Calculated properties

## S$_3$Sc$_2$SeY$_2$ (Pm, No. 6)
HSE06 results
heat of formation: -2.02 eV/atom